PtS<sub>2</sub>Se<sub>2</sub>Sn (space group P2/m, #10), freestanding sheet, 3 layers thick / HSE06@PBE / computed bandgap: 1.60 eV